With r2SCAN, we obtain for VBO4 [P21] (no spin) a cell volume per atom of 14 A^3/atom.